First-principles data

r²SCAN+rVV10 run on (Li, Ta)-codoped w-GaN with Li on 8.33% and Ta on 8.33% of cation sites, σ = 0, Ga40Li4Ta4N48 SQS (one configuration), homogeneous P reversal, wurtzite → h-BN-like → inverted wurtzite finished: mean travel of the anions relative to the cations = 1.185 Å, effective charge of an anion over its travel = -2.99 e
PBE0-D3(BJ)/SMD//B3LYP-D4 run on the aqueous cleavage of the Hf-O bond of Hf(OH)3-OTi(OH)3 (a cluster model of doped or mixed HfO2) by H3PO4, 3 further explicit waters, etchant at 1 mol/L, a path on which the metal first binds the new group (remark: this method missed its lab check; includes the metal's uptake of water; the metal may hold too few waters; forms with a further bridge, which can be much lower, were left out) finished: Gibbs energy of the second transition state relative to the separated reactants (H transfer, 25 °C) = -56.4 kJ/mol, Gibbs energy of the second intermediate relative to the separated reactants (with the bond whole and a new group other than water on the metal, 25 °C) = -82.1 kJ/mol, Gibbs energy of the third transition state relative to the separated reactants (Hf-O breaks, 25 °C) = -21.1 kJ/mol
binary-encounter-Bethe (BEB) theory on G0W0 levels//ωB97X-D3(BJ) run on gaseous GaCl2, name: gallium dichloride (remark: not checked against measurements) finished: total electron-impact ionization cross section at 10 eV = 0.0529 Å², total electron-impact ionization cross section at 12 eV = 0.246 Å², total electron-impact ionization cross section at 15 eV = 1.68 Å², total electron-impact ionization cross section at 20 eV = 4.17 Å², total electron-impact ionization cross section at 30 eV = 7.17 Å², total electron-impact ionization cross section at 50 eV = 9.41 Å²
RPBE run on a single Ag adatom at a B step (with a triangular microfacet) of Os(0001) (remark: the same calculation in r2SCAN+rVV10 missed its lab check on barriers) finished: hopping barrier on the upper terrace = 0.071 eV, hopping barrier along the step's foot = 0.312 eV, barrier for descending the step by a hop, from its upper edge = 0.349 eV, Ehrlich-Schwoebel barrier by a hop (descent saddle less terrace saddle) = 0.253 eV
PBEsol with a finer k-mesh on r²SCAN+rVV10 geometries run on a shorted capacitor of polar (Pca21) ZrO2 (001) between RhAl(110) electrodes, 8 cation planes thick, CsCl-type RhAl strained to fit the film, abrupt single-domain model, polarization counted from cubic fluorite (remark: the same calculation in HSE06 missed its lab check) finished: electron barrier (interface that the polarization points toward) = 1.74 eV
r²SCAN-D4/SMD//B3LYP-D4 run on GeH(GeH3)2-GeH3 + F⁻ + NH4⁺ in water, Ge-Ge bond cleavage (cluster model of germanium), 3 extra explicit H2O, [preassociated etchant] = 1 M, direct route, no adduct (remark: this method missed its lab check) finished: Gibbs energy of the reactant complex relative to the separated reactants (25 °C) = 24.7 kJ/mol, Gibbs energy of the intermediate relative to the separated reactants (with the bond broken and a new group on the center, 25 °C) = 151.1 kJ/mol, Gibbs energy of the second transition state relative to the separated reactants (Ge-O forms and H transfer, 25 °C) = 148.3 kJ/mol, Gibbs energy of the product complex relative to the separated reactants (25 °C) = 77.1 kJ/mol
HSE run on wurtzite aluminium nitride (space group P63mc, no. 186), (Ti(Al)–Si(Al)) defect complex, charge +1, spin 1/2, about C1 symmetry, nucleus: Al with 4 N at 1.87 to 1.95 Å, 3.17 Å from the atom with the most spin (remark: the isotropic part lacks core polarization) finished: principal ²⁷Al hyperfine value (smallest in size) = 10.6 MHz, principal ²⁷Al hyperfine value (middle in size) = 11.5 MHz, principal ²⁷Al hyperfine value (largest in size) = 14.5 MHz
RPBE//r²SCAN+rVV10 run on FeF3(s) (space group R-3c), etch reaction FeF3(s) + HBr(g) → FeF2Br(g) + HF(g) (remark: only r2SCAN+rVV10 has a lab check's verdict) finished: overall reaction energy per atom removed = 0.80 eV
binary-encounter-Bethe (BEB) theory on G0W0 levels//ωB97X-D3(BJ) run on gaseous Si(OMe)3(dmae), name: (2-dimethylaminoethoxy)trimethoxysilane (remark: not checked against measurements) finished: total electron-impact ionization cross section at 10 eV = 0.235 Å², total electron-impact ionization cross section at 12 eV = 1.02 Å², total electron-impact ionization cross section at 15 eV = 3.72 Å², total electron-impact ionization cross section at 20 eV = 10.6 Å², total electron-impact ionization cross section at 30 eV = 21.2 Å², total electron-impact ionization cross section at 50 eV = 30.5 Å²
PBEsol with a finer k-mesh on r²SCAN+rVV10 geometries run on tetragonal PbZr0.5Ti0.5O3(001) thin film (space group P4mm) with vanadium (001) top and bottom electrodes shorted together, 16 cation planes thick, ending in (Zr,Ti)O2 below and PbO above, ordered alloy, bcc V strained to fit the film, single domain (remark: not checked against measurements; the electrode is strained by up to 5.3%; an interface reacted; an energy is sensitive to spin) finished: energy difference between the polarities (polarized up minus down) = 1.05 J/m²
GGA-PBEsol run on VSi2 (space group P6222), randomly placed Si vacancies, 3.2 per 100 lattice sites, or 5% of the Si sites, begun with parallel moments finished: mean size of an atom's magnetic moment = 0.00 μB, largest size of an atom's magnetic moment = 0.11 μB
r²SCAN+rVV10//rev-vdW-DF2 run on surface reaction CH3CCH_ads → CH3CC_ads + H_ads on CoSi2(110), Co/Si termination (remark: not checked against measurements) finished: reaction energy (each species adsorbed separately) = 0.89 eV
rev-vdW-DF2 run on bare iridium (111) substrate, band of the antisymmetric B-F stretch of F bonded to B (one mode per cell) at the reacting site before the step F* + BF2* → BF3 (earlier: BF3 dissociates at its bond to F), A_cell = 1.0 nm² (remark: such values missed their lab check in r2SCAN+rVV10) finished: harmonic wavenumber = 1259 cm-1
RPBE//rev-vdW-DF2 run on tmeda adsorbed on Al-terminated NiAl(100), tmeda: tetramethylethylenediamine (remark: the same calculation in rev-vdW-DF2 missed its lab check) finished: adsorption energy (negative if bound) = -0.17 eV, formation energy (against CH4(g), NH3(g) and H2(g)) = 6.99 eV
r²SCAN on HSE06 geometries run on α-quartz germanium(IV) oxide (space group P3121, no. 152), (F(O)–Al(Ge)) defect complex, charge +1, spin 1/2, about C1 symmetry, nucleus: Ge with 4 O at 1.72 to 1.84 Å, 1.84 Å from the atom with the most spin (remark: HSE06, which gave the structure, may spread the hole too far) finished: quadrupole coupling eQVzz/h of ⁷³Ge = -44.5 MHz, net spin on the atom (in its Voronoi cell) = -0.009 electrons
r²SCAN run on Al_W substitutional defect at the coincidence-site interface of tetragonal-phase WSi2(110) and Ti-terminated TiN(111), substituting for W 3.4 Å from the interface plane, one solute atom per 0.71 nm², matched at 4:9 surface cells, rotated by 0.2°, TiN strained by 1.2% and 0.4% (remark: not checked against measurements; an idealized interface, with no sites tried inside the TiN) finished: segregation energy from a substitutional site in bulk WSi2 (negative if bound) = -0.58 eV